Simulation summary

Within r²SCAN + Landauer transport, Ni substituting for Si at the (131) twin boundary in C54 TiSi2 (1.37 solute atoms per nm², with a the shortest axis and c the longest) (remark: this method missed its lab check on pure metals' clean boundaries; may not be converged) is found to have an excess specific resistance relative to the clean boundary of -0.090 fΩ m², an ASR (area-specific resistance) of 1.86 fΩ m², a mean electron reflectivity of 53.7 % and a Landauer–Büttiker conductance per unit area of 0.2892 ×10¹⁵ S/m².

Within LDA + Landauer transport, Co impurity at the fcc Ir Σ9 (221)[1-10] symmetric tilt GB (substitutional solute on the Ir site, 2.25 atoms nm⁻²) (remark: the same calculation in r2SCAN missed its lab check on pure metals' clean boundaries; the functionals differ widely on the added resistance; what a magnetic solute adds depends strongly on the functional; may not be converged) is found to have an excess specific resistance relative to the clean boundary of 0.057 fΩ m², an ASR (area-specific resistance) of 0.662 fΩ m², a mean electron reflectivity of 56.8 % and a Landauer–Büttiker conductance per unit area of 0.8581 ×10¹⁵ S/m².

Within PBEsol + Landauer transport, P at the Σ9 (114)[1-10] symmetric tilt boundary in body-centred cubic W (solute in interstitial positions, 2.35 per nm² of boundary area) (remark: the same calculation in r2SCAN missed its lab check on pure metals' clean boundaries; the functionals differ widely on the added resistance; may not be converged) is found to have an excess specific resistance relative to the clean boundary of 0.27 fΩ m², an ASR (area-specific resistance) of 1.49 fΩ m², a mean electron reflectivity of 58.6 % and a Landauer–Büttiker conductance per unit area of 0.3935 ×10¹⁵ S/m².

Within LAK + Landauer transport, RuAl (CsCl structure) Σ3 (111)[1-10] STGB containing Ag substituted for Ru (solute concentration per unit boundary area: 1.62 nm⁻²) (remark: the same calculation in r2SCAN missed its lab check on pure metals' clean boundaries; the solute hardly binds there; the solute's site lies off the boundary plane; may not be converged) is found to have an excess specific resistance relative to the clean boundary of 0.030 fΩ m², an ASR (area-specific resistance) of 1.55 fΩ m², a mean electron reflectivity of 68.3 % and a Landauer–Büttiker conductance per unit area of 0.4391 ×10¹⁵ S/m².

Within PBEsol + Landauer transport, the MnP-type NiSi (101) twin boundary with Mn in place of Ni (solute concentration per unit boundary area: 1.98 nm⁻²) (remark: the same calculation in r2SCAN missed its lab check on pure metals' clean boundaries; a lower structure may exist; the solute hardly binds there; the solute's site lies off the boundary plane; the functionals differ widely on the added resistance; what a magnetic solute adds depends strongly on the functional; may not be converged) is found to have an excess specific resistance relative to the clean boundary of 0.23 fΩ m², an ASR (area-specific resistance) of 1.83 fΩ m², a mean electron reflectivity of 53.7 % and a Landauer–Büttiker conductance per unit area of 0.2929 ×10¹⁵ S/m².

Within LDA + Landauer transport, manganese at a Σ3 (112)[1-10] symmetrical tilt grain boundary in face-centered cubic rhodium (substitutional solute on the Rh site, 2.83 atoms nm⁻²) (remark: the same calculation in r2SCAN missed its lab check on pure metals' clean boundaries; the solute hardly binds there; the solute's site lies off the boundary plane; what a magnetic solute adds depends strongly on the functional; may not be converged) is found to have an excess specific resistance relative to the clean boundary of 0.071 fΩ m², an ASR (area-specific resistance) of 0.455 fΩ m², a mean electron reflectivity of 51.2 % and a Landauer–Büttiker conductance per unit area of 1.125 ×10¹⁵ S/m².

boron at a Σ3 (112)[1-10] symmetrical tilt grain boundary in face-centered cubic copper (solute in interstitial positions, 6.39 per nm² of boundary area) was studied in PBEsol + Landauer transport (remark: the same calculation in r2SCAN missed its lab check on pure metals' clean boundaries; the solute changed the boundary's structure; may not be converged), where its excess specific resistance relative to the clean boundary equals 0.205 fΩ m², its ASR (area-specific resistance) equals 0.309 fΩ m², its mean electron reflectivity equals 25.8 % and its Landauer–Büttiker conductance per unit area equals 0.8372 ×10¹⁵ S/m².

Within r²SCAN + Landauer transport, Mg substituting for Al at the Σ3 (111)[1-10] symmetric tilt grain boundary in CsCl-type NiAl (3.52 solute atoms per nm²) (remark: this method missed its lab check on pure metals' clean boundaries; may not be converged) is found to have an excess specific resistance relative to the clean boundary of 0.267 fΩ m², an ASR (area-specific resistance) of 0.967 fΩ m², a mean electron reflectivity of 51.1 % and a Landauer–Büttiker conductance per unit area of 0.5283 ×10¹⁵ S/m².

Ni at the Σ5 (210)[001] symmetric tilt grain boundary in fcc Al (interstitial, 1.12 solute atoms per nm²) was studied in LAK + Landauer transport (remark: the same calculation in r2SCAN missed its lab check on pure metals' clean boundaries; may not be converged), where its excess specific resistance relative to the clean boundary equals 0.027 fΩ m², its ASR (area-specific resistance) equals 0.477 fΩ m², its mean electron reflectivity equals 39.8 % and its Landauer–Büttiker conductance per unit area equals 0.8339 ×10¹⁵ S/m².

Within PBEsol + Landauer transport, the S-doped (11-22)[1-100] symmetric tilt grain boundary in hcp Ru (substitutional solute on the Ru site, 1.06 atoms nm⁻²) (remark: the same calculation in r2SCAN missed its lab check on pure metals' clean boundaries; may not be converged) is found to have an excess specific resistance relative to the clean boundary of 0.090 fΩ m², an ASR (area-specific resistance) of 0.484 fΩ m², a mean electron reflectivity of 44.7 % and a Landauer–Büttiker conductance per unit area of 0.9244 ×10¹⁵ S/m².

intergranular Sn in bcc Mo (Σ19 (116)[1-10] symmetric tilt boundary) (substitutional solute on the Mo site, 1.63 atoms nm⁻²) was studied in PBEsol + Landauer transport (remark: the same calculation in r2SCAN missed its lab check on pure metals' clean boundaries; may not be converged), where its excess specific resistance relative to the clean boundary equals 0.043 fΩ m², its ASR (area-specific resistance) equals 0.863 fΩ m², its mean electron reflectivity equals 52.3 % and its Landauer–Büttiker conductance per unit area equals 0.6061 ×10¹⁵ S/m².

Sn_Al at the (211) twin boundary in θ-CuAl₂ (solute concentration per unit boundary area: 1.36 nm⁻²) was studied in PBEsol + Landauer transport (remark: the same calculation in r2SCAN missed its lab check on pure metals' clean boundaries; may include another fault beside the boundary; may not be converged), where its excess specific resistance relative to the clean boundary equals 0.005 fΩ m², its ASR (area-specific resistance) equals 0.872 fΩ m², its mean electron reflectivity equals 46.2 % and its Landauer–Büttiker conductance per unit area equals 0.5303 ×10¹⁵ S/m².

fluorite CoSi₂ Σ9 (221)[1-10] symmetric tilt grain boundary with B replacing Si (solute concentration per unit boundary area: 0.79 nm⁻²) was studied in r²SCAN + Landauer transport (remark: this method missed its lab check on pure metals' clean boundaries; may not be converged), where its excess specific resistance relative to the clean boundary equals -0.030 fΩ m², its ASR (area-specific resistance) equals 1.95 fΩ m², its mean electron reflectivity equals 61.3 % and its Landauer–Büttiker conductance per unit area equals 0.3140 ×10¹⁵ S/m².